Calculated properties

Co5 Mn6 Ni1 in Immm, no. 71, (001) face, t$_{film}$ = 12.0 Å / GGA-PBEsol / surface energy: 2.8 J/m2
Cl1 O3 Tl1 in R3m, no. 160, (11-20) face, t$_{film}$ = 11.9 Å / LDA / surface energy: 0.3 J/m2
Mg2 Sn5 in P4/mbm, no. 127, (101) face, t$_{film}$ = 7.7 Å / HSE (remark: doubtful: it includes the strain energy of another functional's geometry) / surface energy: 0.5 J/m2
Mo1 Rh3 Zn2 in P4/mmm, no. 123, (110) face, t$_{film}$ = 4.0 Å / HSE (remark: doubtful: it includes the strain energy of another functional's geometry) / surface energy: 2.2 J/m2
In3P2As in Pmn21, (100) surface, 8.4 Å film / HSE / surface energy: 0.6 J/m2
trititanium aluminide in P6$_{3}$/mmc, no. 194, (10-11) face, t$_{film}$ = 16.8 Å / MS1 (remark: doubtful: it includes the strain energy of another functional's geometry) / surface energy: 2.2 J/m2
MgHf2Zr in P4mm, (110) surface, 8.8 Å film / r²SCAN / surface energy: 1.6 J/m2
Se2 Y3 in R-3c, no. 167, (10-11) face, t$_{film}$ = 8.5 Å / HISS (remark: doubtful: it includes the strain energy of another functional's geometry) / surface energy: 0.9 J/m2
Ag1 Ca2 in I4/mcm, no. 140, (100) face, t$_{film}$ = 14.8 Å / HSEsol+SOC (remark: doubtful: it includes the strain energy of another functional's geometry) / surface energy: 0.7 J/m2
WMoC2 in Imm2, (100) surface, 4.3 Å film / GGA-PBEsol / surface energy: 4.0 J/m2
YAlO3 in Pnma, (001) surface, 5.2 Å film / BEEF-vdW (remark: doubtful: it includes the strain energy of another functional's geometry) / surface energy: 1.5 J/m2
titanium orthosilicate in P2$_{1}$/c, no. 14, (010) face, t$_{film}$ = 8.8 Å / LDA+U (remark: doubtful: it includes the strain energy of another functional's geometry) / surface energy: 1.5 J/m2